* ordered Mg0.375Cd0.625Te (space group Pm), bismuth-for-tellurium substitution (site 4 of 8), 1 in 16: DFT-HSE06 (remark: doubtful: it includes the strain energy of another functional's geometry) substitution energy 2.58 eV
* 2H-WS2 (space group P6_3/mmc), ruthenium-for-tungsten substitution, 1 in 8: vdW-DF-C09 (remark: doubtful) substitution energy 3.00 eV
* Mg2LaPt2 (space group I4/mmm), cobalt-for-platinum substitution, 1 in 10: DFT-HSE06 substitution energy 3.55 eV
* MgCd3Zn2O6 (space group Pm), iron-for-zinc substitution (site 1 of 2), 1 in 4: r²SCAN+rVV10 (remark: doubtful: it includes the strain energy of another functional's geometry) substitution energy 0.42 eV
* AgCuAl6 (space group Fm-3m), cobalt-for-copper substitution, 1 in 4: DFT (LDA) (remark: doubtful: it includes the strain energy of another functional's geometry) substitution energy -0.49 eV
* La3Sn4Bi (space group I4/mcm), lead-for-tin substitution, 1 in 16: optPBE-vdW (remark: doubtful: it includes the strain energy of another functional's geometry) substitution energy 0.29 eV
* Ga8Te3Se4S (space group P1), bromine-for-tellurium substitution (site 1 of 3), 1 in 6: r²SCAN+D3(BJ) (remark: doubtful: it includes the strain energy of another functional's geometry) substitution energy 0.50 eV
* GaAlNAs (space group P222_1), selenium-for-arsenic substitution, 1 in 8: DFT-PBEsol substitution energy -0.89 eV
* V5MnSi2 (space group P-4m2), arsenic-for-silicon substitution, 1 in 8: DFT-PBEsol substitution energy 0.14 eV
* MgTe2 (space group Pnnm), selenium-for-tellurium substitution, 1 in 32: DFT-r2SCAN substitution energy -0.32 eV
* BeAg2SnSe4 (space group I-42m), boron-for-beryllium substitution, 1 in 4: DFT-PBEsol substitution energy 1.73 eV
* YSc2InN4 (space group Cmmm), germanium-for-indium substitution, 1 in 6: DFT (LDA) (remark: doubtful: it includes the strain energy of another functional's geometry) substitution energy 0.37 eV
* Zr5Pb3 (space group P6_3/mcm), tin-for-lead substitution, 1 in 12: TM (remark: doubtful: it includes the strain energy of another functional's geometry) substitution energy -1.00 eV
* HfZrS2Se2 (space group P2/m), phosphorus-for-selenium substitution (next to 3 Zr), 1 in 8: SevenNet-l3i5 (machine-learned potential) (remark: doubtful: it includes the strain energy of another functional's geometry) substitution energy 1.65 eV
* GeCu2O4 (space group C2/c), boron-for-germanium substitution, 1 in 4: r²SCAN+rVV10 (remark: doubtful: it includes the strain energy of another functional's geometry) substitution energy 0.51 eV
* Hf4ZrS10 (space group P-3m1), Ta substituting for Hf (site 2 of 2), 1 in 12: mBEEF (remark: doubtful: it includes the strain energy of another functional's geometry) substitution energy 2.75 eV